With r2SCAN meta-GGA, we obtain for Al_i migration in IrSi (Pnma, no. 62) (lattice parameters b < a < c) a Bader charge on Al in the most stable configuration of 2.36 e, a magnetic moment of the aluminum atom in the minimum-energy configuration of 0 μ_B, a ΔV_rel (ground state) of 16.0 Å^3, a shortest Al-Si distance in the lowest-energy state of 2.32 Å and a shortest Al-Ir distance in the lowest-energy state of 2.45 Å.
Calculations on the band of the Hf-Cl stretch of Cl bonded to Hf (one mode per cell) at the reacting site after the step HfCl4 → HfCl3* + Cl* on W(110) with 0.5 ML O in threefold hollows, (2×1) (1.1 nm² per periodic cell) with r²SCAN+rVV10 (remark: the product may have lower forms) yield a mean bond length ⟨r⟩ of the stretching bonds of 2.331 Å and an axial component of the bond's Cartesian interatomic force constant of 14.0 eV/Å².
With LAK on r²SCAN geometries, we obtain for a Zn atom (bonded to 4 O; to 5 O without the defect; 2.03 Å from the defect) at an O vacancy (charge +2; the missing O was bonded to 2 In, 1 Ga and 1 Zn; nearest metals Zn at 2.0 Å, Ga at 2.5 Å, In at 2.6 Å, In at 2.7 Å and Ga at 2.8 Å) in amorphous phase of In-Ga-Zn-O with 2:1:2 cation stoichiometry (remark: such values missed their lab check; a learned potential made the glass; the sign means little, as η is near 1) a zinc-67 quadrupolar coupling C_Q of 21.6 MHz.
With rev-vdW-DF2, we obtain for AlI3 adsorbed on the Br-precovered (7.7 nm⁻²), Al/Sc-terminated Al3Sc(111) surface (slab cell with a surface area of 1.16 nm²) a q_Bader(ads) of 0.05 e, a work function shift upon adsorption of 0.77 eV and a highest unscaled harmonic adsorbate frequency ω_max of 378 cm-1.
Calculations on the surface reaction SiH4* → SiH3* + H* on silicon-terminated TaSi2(10-12) precovered with 3.9 N(CH3)2/nm² (slab cell with a surface area of 1.53 nm²) with harmonic transition-state theory on RPBE//rev-vdW-DF2 (remark: the layer rearranges into a higher form than its reference, and a lower one may exist) yield a log10 of the probability of reaction per impinging gas molecule at 300 °C, provided the layer does not block it of -8.9.
With BEEF-vdW on rev-vdW-DF2 geometries, we obtain for an ordered monolayer of the silanetriol C11H24O3Si (O-H* + R-Si(OH)3 → O-Si(OH)2R* + H2O, R = undec-10-enyl) on (0001)-oriented β-Si3N4 functionalized with OH (6.0 nm⁻²) and NH (6.0 nm⁻²) (packing density 2 molecules/nm², 1 per supercell) (remark: this kind of calculation missed its lab check; such changes were mostly too negative; the silanes aren't cross-linked) a ΔWF upon coating (vacuum-level offset, band bending not included) of -0.34 eV.
Calculations on a C atom (bonded to 2 F and 2 C; one of 4 alike) of intact adsorbed octafluorocyclobutane on pristine monoclinic ZrO2(-111) (coverage 0.75 × 10¹⁴ cm⁻²) with PBEsol ΔSCF on r²SCAN+rVV10 geometries (remark: not checked against measurements) yield a core-level C 1s binding-energy shift (relative to C bonded to 2 F and 2 C in gaseous C4F8) of -0.46 eV.
With PBEsol on HSE06 geometries, we obtain for Ti on Mg's site next to a vacancy of O in MgO (Fm-3m) (charge +1, spin 1/2, about C2v symmetry, nucleus: O with 6 Mg at 2.09 to 2.11 Å, 4.67 Å from the atom with the most spin, mean of 2 alike) an isotropic ¹⁷O hyperfine constant A_iso of 1.90 MHz, a ¹⁷O anisotropic hfi parameter (A∥ − a)/2 of 0.13 MHz, a ¹⁷O NQCC of -0.28 MHz and an integrated spin magnetization in the atom's Voronoi volume of -0.002 electrons.